Formula & Space group & Case & Theory & Remark & Result \\
\hline
SrZn2P & I-4m2 & - & HSE06 hybrid DFT & - & density of states within about 0.2 eV of the Fermi energy 0.274 states/eV per atom; average electron speed at the Fermi level 6.764 10⁵ m/s \\
ZrSnS2Te2 & P3m1 & - & HSE06+D3(BJ) & - & density of states within about 0.2 eV of the Fermi energy 0.091 states/eV per atom; VRH shear modulus G 22.60 GPa; Young's modulus E in the Hill approximation 57.21 GPa; elastic stiffness constant C11 99.88 GPa; elastic stiffness constant C12 35.96 GPa; elastic stiffness constant C13 22.69 GPa \\
SrPb2Bi & P4/mmm & -1.6% biaxial strain in the (110) plane & DFT (PBEsol) & - & density of states within about 0.2 eV of the Fermi energy 0.569 states/eV per atom; average electron speed at the Fermi level 6.173 10⁵ m/s; strain energy 3.757 meV per atom; average in-plane stress (tensile positive) -1.246 GPa \\
MnCo2Al4 & R-3m & - & DFT (PBEsol) & not the ground state & density of states within about 0.2 eV of the Fermi energy 0.427 states/eV per atom; spin polarization near E_F -16.46 %; VRH shear modulus G 85.33 GPa; Young's modulus E in the Hill approximation 214.9 GPa; elastic stiffness constant C11 277.9 GPa; elastic stiffness constant C12 116.2 GPa \\